{"compound": "YIr3", "space_group": "No. 57", "system": "neutral Ir vacancy defect (v_Ir)", "method": "DFT-r2SCAN", "change in net spin moment caused by a single vacancy [μB]": 0.00}
{"compound": "LaZr2N4", "space_group": "No. 62", "system": "neutral N vacancy defect (v_N)", "method": "DFT-r2SCAN", "change in net spin moment caused by a single vacancy [μB]": -9.42}
{"compound": "cubic perovskite SrMnO3", "system": "neutral O vacancy defect (v_O)", "method": "DFT-r2SCAN", "change in net spin moment caused by a single vacancy [μB]": 0.00}
{"compound": "Sr3GaTe4", "space_group": "R-3m", "system": "neutral Te vacancy", "method": "DFT-r2SCAN", "change in net spin moment caused by a single vacancy [μB]": 0.00}
{"compound": "Pd6Zn2B", "space_group": "I4/m", "system": "neutral Zn vacancy", "method": "DFT-r2SCAN", "change in net spin moment caused by a single vacancy [μB]": 0.00}
{"compound": "Hg2Zn2TeSe3", "space_group": "No. 5", "system": "neutral Hg vacancy defect (v_Hg)", "method": "r²SCAN+rVV10", "change in net spin moment caused by a single vacancy [μB]": 0.65}
{"compound": "La7Cu6RhO21", "space_group": "No. 2", "system": "neutral Cu vacancy defect (v_Cu)", "method": "DFT-r2SCAN", "change in net spin moment caused by a single vacancy [μB]": 1}
{"compound": "SnGe2Si", "space_group": "Cmcm", "system": "neutral Sn vacancy", "method": "DFT-r2SCAN", "change in net spin moment caused by a single vacancy [μB]": 0.00}
{"compound": "Cu2Au13", "space_group": "No. 2", "system": "neutral Cu vacancy defect (v_Cu)", "method": "DFT-r2SCAN", "change in net spin moment caused by a single vacancy [μB]": 0.00}
{"compound": "HfZr4N4", "space_group": "No. 87", "system": "neutral N vacancy defect (v_N)", "method": "DFT-r2SCAN", "change in net spin moment caused by a single vacancy [μB]": 0.00}
{"compound": "Cu2HgSnSe2S2", "space_group": "C2", "system": "neutral Se vacancy", "method": "DFT-r2SCAN", "change in net spin moment caused by a single vacancy [μB]": 0.00}
{"compound": "Hf3TaNi4AlSn3", "space_group": "No. 111", "system": "neutral Ni vacancy defect (v_Ni)", "method": "DFT-r2SCAN", "change in net spin moment caused by a single vacancy [μB]": 0.00}